First-principles data

TaNbO5 (Pm), -1% uniaxial deformation along [100]
functional: rev-vdW-DF2
remark: doubtful
hole eff. mass (directional harmonic avg.): 2.093 mₑ

LaPd2Ge2 (I4/mmm)
functional: PBE
lowest zone-center optical phonon frequency (negative if imaginary): 45.05 cm⁻¹

InGaAl2Sb4 (P3m1), -3% biaxial strain in the (0001) plane, other dimensions held
functional: PET-MAD-S 1.6 (machine-learned potential)
remark: without LO-TO splitting
highest optical phonon frequency at Γ: 339 cm⁻¹

Hf2WSiO8 (I-4m2)
functional: MACE-MPA-0 (machine-learned potential)
lowest zone-center optical phonon frequency (negative if imaginary): -40.52 cm⁻¹

RbAgAu6S4 (Cm), at the lattice parameters of RbKAu6S4
functional: HSE06@PBE
calculated bandgap energy: 1.13 eV

Li2In3Sn2Pb (Pmmm), biaxial ε∥ = -0.75%, (001) plane
functional: PET-MAD-S 1.6 (machine-learned potential)
average volume per atom: 24.1 Å³/atom

WMoS2Se2 (P-6m2), +0.5% uniaxial deformation along [1-100]
functional: GFN1-xTB (tight binding)
remark: doubtful: it relaxed to a cell whose proportions differ from the given one's by over 8%
ΔE vs. the undeformed cell: 0.219 meV atom⁻¹
uniaxial stress (+ tensile, − compressive): 0.778 GPa

ordered K0.5Na0.5Cl (P-3m1)
functional: TASK
calculated bandgap energy: 8.53 eV

ordered Mg0.6Zn0.4O (R-3m)
functional: SevenNet-l3i5+D3(BJ) (machine-learned potential)
average volume per atom: 9.6 Å³/atom

nickel dibromide (R-3m), at p = 3 GPa
functional: rev-vdW-DF2
net magnetization: 0.67 Bohr magnetons per atom

Tl6TeO6 (R-3), +1.5% uniaxial strain along [1-100]
functional: HSE06@PBE
calculated direct band gap: 2.410 eV

rhombohedral caesium germanium chloride, +1.5% uniaxial deformation along [1-100]
functional: rSCAN
average volume per atom: 31.9 Å³/atom